With optB86b-vdW, we obtain for AgCuAl2 (Pmmm) (on the lattice of AgCuIn2) a mean density of states in a window of roughly ±0.2 eV centred on E_F of 0.360 states/eV per atom and a mean magnitude of the group velocity on the Fermi surface of 9.159 10⁵ m/s. With DFT (LDA), we obtain for Y2In3AlN6 (Cm) (remark: doubtful) a direction-averaged hole mass m_h (harmonic mean) of 0.727 m0. With GLLB-SC, we obtain for WMo3S6Se2 (Cm) (remark: doubtful) an electron effective mass m* of 0.62 m0. Calculations on Cd3ZnTe2Se2 (Cmm2) (+1% biaxial strain in the (010) plane) with DFT-PBEsol yield an electron effective mass m* of 0.04 m0.